Computed values

formula  system  functional  remark  nuclear quadrupole coupling constant C_Q of ⁷¹Ga [MHz]
glassy InGaZnO4  Ga atom (bonded to 6 O; to 5 O without the defect; 2.63 Å from the defect) at interstitial H (charge -1; as a hydroxyl; nearest metals Zn at 2.5 Å, Ga at 2.6 Å, Ga at 2.6 Å, Zn at 2.7 Å and In at 3.0 Å)  HSE06 on r²SCAN geometries  such values missed their lab check; a learned potential made the glass; it may ionize in a larger cell; metals trap two of the electrons, and in HSE06 such forms are almost never as stable as charge +1; includes a lasting rearrangement of the glass  16.9